First-principles data

r²SCAN predicts that Au1 B1 Ca1 Pt2 (I4mm) has a formation energy of -0.70 eV per atom. HSE06 gives P2 Si7 Zn1 (P-4m2) a magnetic moment of 0.00 μB per atom.